Calculated properties

Task: estimate the mBEEF result for a neutral lithium-site vacancy (V_Li) in K2Li2HfSe4 in C2/m (27-site supercell).
Answer: calculated maximum gap around the Fermi energy 1.471 eV and calculated occupied-unoccupied gap 0.000 eV

Task: estimate the EAM (force field) result for the MgAgCu2 (100) surface in I-4m2 (film thickness 5.8 Å).
Answer: surface energy 1.0 J/m²

Task: estimate the LDA result for CaAuZn2 in Cmcm (remark: doubtful: it includes the strain energy of another functional's geometry).
Answer: ΔEf -0.5 eV atom⁻¹

Task: estimate the PBEsol result for a neutral zirconium-site vacancy (V_Zr) (3-fold site) in Zr4C3P in R-3m (32-site supercell, all Δμ = 0 relative to the elemental phases).
Answer: formation energy 6.8 eV

Task: estimate the PBEsol result for a neutral oxygen-site vacancy (V_O) (next to 1 Cu and 1 Fe) in BaLa4FeCu4O13 in P4/m (46-site supercell) (remark: doubtful).
Answer: net spin magnetisation per cell 7.166 μB

Q: What does HSE06 give for Hf3ScZn2Al6 in R3m?
A: The electronic density of states near the Fermi level (within about 0.4 eV) is 0.386 states/eV per atom.

Task: estimate the RS-DDH result for an indium substitutional on germanium (In_Ge) in La2GeMoO8 in I-4 (1 out of 5) (remark: doubtful: the run may have ended in a false, metastable or unconverged electronic or spin state).
Answer: calculated maximum gap around the Fermi energy 3.658 eV, calculated occupied-unoccupied gap 0.000 eV and highest spin moment of any atom 0.180 μB

Task: estimate the r2SCAN+D3(BJ)-ATM result for the (001) surface of CaPdCd in Pnma (8.4 Å film) (remark: doubtful).
Answer: electronic density of states near the Fermi level (within about 0.2 eV) 0.514 states/eV per atom

Task: estimate the r2SCAN result for a barium substitutional on potassium (Ba_K) in KAs2 in C2/m (1 out of 12).
Answer: a-axis lattice constant 13.06 angstrom, cell parameter along the b axis 3.726 angstrom, cell parameter along the c axis 8.912 angstrom, avg. dopant–NN distance (10 neighbors) 3.550 angstrom and volume change per atom 0.619 %

Task: estimate the r2SCAN+SOC result for the ZrTaIr2 (110) surface in P4/mmm (film thickness 4.2 Å).
Answer: workfunction 4.1 eV

Q: What does PBEsol give for the Lu2BiO2 (101) surface in I4/mmm (film thickness 3.6 Å)?
A: The surface energy is 0.9 J/m².

Task: estimate the HSE06 result for the MgV2Rh3 (110) surface in P4/mmm (film thickness 8.0 Å).
Answer: workfunction 4.5 eV

Q: What does MS1 give for Bi substituting for Cd (site 3 of 4) in Cd4Zn2S3Te3 in P1 (1 in 8) (remark: doubtful: it includes the strain energy of another functional's geometry)?
A: The substitution energy E_sub is 2.1 eV.

Q: What does HSE06 give for CeCuAl in P-62m?
A: The calculated bandgap is 0.0 eV.

Q: What does MS-PBEl give for a tantalum substitutional on zirconium (Ta_Zr) (14-fold site) in Zr6FeSb2 in P31m (1 out of 18)?
A: The electronic density of states near the Fermi level (within about 0.4 eV) is 0.917 states/eV per atom.

Q: What does r2SCAN give for the Hf2Zr2VN5 (110) surface in C2/m (film thickness 11.9 Å) (remark: doubtful)?
A: The electronic density of states near the Fermi level (within about 0.2 eV) is 0.255 states/eV per atom, the spin polarization near EF is -17.79 % and the highest spin moment of any atom is 1.877 μB.